{"compound": "O dangling bond with a single Hf back neighbor near the interface of an amorphous HfO2 film on monolayer WSe2", "system": "at a depth of 1.3 Å in amorphous HfO2 from interface 1", "method": "r²SCAN+rVV10", "remark": "one site in one model; shallow levels aren't counted", "stable charge across the gap of monolayer WSe2 [e]": -1}
{"compound": "gaseous TiMeF2", "system": "name: difluoro(methyl)titanium", "method": "CCSD(T)//ωB97X-D3(BJ)", "remark": "not checked against measurements; a ground state's spin is unsure", "adiabatic electron affinity [eV]": 0.80, "anion vertical detachment energy [eV]": 1.14}
{"compound": "Ge-H oxidation of GeH(GeH3)2-H (Ge cluster model) by H2O2(aq)", "system": "microsolvated by 2 additional waters, 1 mol/L etchant, concerted oxidation", "method": "ωB97M-V/SMD//B3LYP-D4", "remark": "this method missed its lab check", "electronic energy of the reactant complex relative to the separated reactants [kJ/mol]": -24.8, "electronic energy of the product complex relative to the separated reactants [kJ/mol]": -397.0}
{"compound": "Zr at the Σ9 (221)[1-10] symmetric tilt grain boundary in bcc Mo", "system": "substituting for Mo 3.2 Å from the boundary plane, one solute atom per 0.89 nm²", "method": "DFT (r2SCAN)", "remark": "this method missed its lab check", "segregation energy from a substitutional site in bulk Mo (negative if bound) [eV]": -0.09}
{"compound": "third transition state for cleavage of the Si–N bond in the SiCN cluster model Si(NH2)3-NHCH3 by OH⁻ in aqueous solution", "system": "3 further explicit waters, etchant at 1 mol/L, associative path; at this point: Si-N breaks", "method": "ωB97M-V/SMD//B3LYP-D4", "Si-N Wiberg bond order (bond to the leaving group)": 0.06, "intrinsic atomic orbital charge on the central Si [e]": 1.79, "intrinsic atomic orbital charge on the leaving N [e]": -0.70}
{"compound": "CO on am-Al2O3 with a surface OH concentration of 7.2×10¹⁴ cm⁻²", "system": "undissociated, 0.90 molecules/nm²", "method": "rev-vdW-DF2//r²SCAN+rVV10", "remark": "not checked against measurements; one small patch, and a learned potential made the glass; the surface is metastable, as it has a lower form", "adsorption energy (negative if bound) [eV]": -0.35}
{"compound": "polar o-ZrO2 co-doped on the cation sublattice with Y (9.38%) and V (9.38%)", "system": "zero stress, single Zr26Y3V3O64 SQS, single domain, axis 1 ∥ long axis, axis 3 ∥ P (fluorite reference)", "method": "hybrid DFT (HSE06)", "remark": "not checked against measurements; the polar phase is strongly distorted; functionals disagree widely", "piezoelectric constant d33,f of a clamped film (along c) [pm/V]": -8.75}
{"compound": "bare C54-phase TiSi2(001)", "system": "surface Ti atom (bonded to 8 Si, and to O of the adsorbate; level with the adsorbate-free surface's top heavy atom) beside intact adsorbed EtOH, coverage = 0.64/nm2", "method": "PBEsol ΔSCF on r²SCAN+rVV10 geometries", "remark": "its lab check passed, but had no case like this; the thin slab distorts; the surface is metastable, as it has a lower form; its calibration, in a metal, may not carry over", "core-level Ti 2p3/2 binding energy (from the Fermi level, calibrated to one measured line) [eV]": 454.03}
{"compound": "dimer-reconstructed Si(100)-(2×1) surface with each dimer atom capped by one F", "system": "etch step (*Si)2(*SiF)GeF → the surface without it + GeF2(g) (GeF2 leaving, with its neighbour's F; Ge in place of the reacting Si atom), lateral cell area of 1.18 nm²", "method": "RPBE//r²SCAN+rVV10", "remark": "not checked against measurements; for the first to leave a perfect terrace", "reaction energy (to the adsorbed products, before desorption) [eV]": 3.53}
{"compound": "coherent epitaxial Co film on Rh(110)", "method": "DFT (PBEsol)", "remark": "the same calculation in r2SCAN+rVV10 missed its lab check on wetting", "energy per atom to add monolayer 1 from the unstrained bulk metal (negative if it wets) [eV]": 0.05, "energy per atom to add monolayer 2 from the unstrained bulk metal [eV]": 0.35, "change in surface energy from the first monolayer, against the bulk metal [J/m²]": 0.07, "binding energy per atom of the first monolayer against free atoms (positive if bound) [eV]": 5.77, "energy per atom to bury the first monolayer under the substrate's top layer [eV]": 0.18}
{"compound": "gaseous Cr(PF3)3", "system": "name: tris(trifluorophosphine)chromium", "method": "ωB97M-V//ωB97X-D3(BJ)", "remark": "a ground state's spin is unsure", "change in the cation's energy on relaxing from the neutral's geometry [eV]": -1.21, "change in the anion's energy on relaxing from the neutral's geometry [eV]": -0.35}
{"compound": "an isolated pair of neutral Ni and Zn atoms", "system": "lowest electronic state found, spin-unrestricted", "method": "scalar-relativistic r²SCAN", "expectation value of S² (0.6 Å apart)": 0.00, "expectation value of S² (0.7 Å apart)": 2.01, "expectation value of S² (0.8 Å apart)": 2.09, "expectation value of S² (0.9 Å apart)": 2.06, "expectation value of S² (1 Å apart)": 2.01, "expectation value of S² (1.1 Å apart)": 0.60}
{"compound": "reaction Ru(acac)(CO)* → Ru(acac)* + CO* on Ru/Si-terminated CsCl-type RuSi(110)", "system": "acac: acetylacetonate", "method": "optB88-vdW//rev-vdW-DF2", "remark": "the same calculation in rev-vdW-DF2 missed its lab check", "activation barrier from the adsorbed reactant [eV]": 0.81}
{"compound": "HCl adsorbed on bare TiC(100)", "system": "coverage 0.82 per nm², reacted: split into Cl (on Ti) and H (on C), 1 Cl-H bond opened", "method": "r²SCAN+rVV10", "remark": "this method missed its lab check", "reactive adsorption energy from the gas (negative if exothermic) [eV]": -1.62}
{"compound": "a-SiCN:H (21 at.% H, Si46N32C26H28)", "system": "reaction Si-N + NH3 → Si-NH2 + H-N of one molecule with one Si-N bond, at one 1.79 Å bond picked for a low transition state and for a low product, with the attacked Si bonded to 1 H and 3 N, and the leaving N to 3 Si at angles of 89° and 120° to the bond", "method": "r²SCAN on r²SCAN+rVV10 geometries", "remark": "not checked against measurements; the glass is a bond-switching model; this glass's gap and easiest reactions may be those of defects", "energy of the molecule beside the bond before it reacts (relative to the free gas and the empty glass) [eV]": 0.46}
{"compound": "outward H diffusion at the Si-terminated (112) surface of tetragonal WSi2", "system": "the most weakly bound atom of an adsorbed layer of 9.7 H atoms/nm² (8 per cell), with the others left on the surface, from its most stable site up to 2.15 Å deep to that on the surface, no tunneling", "method": "RPBE + harmonic transition-state theory on rescaled rev-vdW-DF2 geometries and vibrations", "remark": "not checked against measurements", "log10 of the rate constant in s⁻¹ (200 °C)": 8.3, "log10 of the rate constant in s⁻¹ (300 °C)": 9.1, "log10 of the rate constant in s⁻¹ (400 °C)": 9.7}